At the DFT (PBEsol) level, TiNb2 [P-3m1] (on the lattice of TiW2) shows a mean distance to the nearest neighbour of 2.694 Å and a mean distance from the Nb site to its 8 nearest neighbours of 2.718 Å.